Computed values

MACE-MPA-0 (machine-learned potential) predicts that AlIr₂Ti (P4/mmm, no. 123) has a formation energy of -0.9 eV/atom.
DFT (PBEsol) predicts that Ti6GaBSb (P-6) (+1% uniaxial strain along [0001]) has a density of states within about 0.2 eV of the Fermi level of 0.695 states/eV per atom.
DFT (PBEsol) predicts that C15 ScAl2 (Fd-3m) (at 5 GPa) has a lowest optical phonon at the zone centre (negative if imaginary) of 168.7 cm⁻¹.
DFT (PBE) gives gamma′-Co₃Ta a density of 12.36 g/cm³, a mean distance to the nearest neighbour of 2.571 Å, a lattice constant a of 3.636 Å and a mean distance from the Co site to its 12 nearest neighbours of 2.571 Å. In the lab, Co3Ta (Pm-3m) shows a density of 12.25 g/cm³ (α, Cu3Au type, X-ray density, metastable phase, X-ray diffraction) and a = 3.61 Å (α cP4).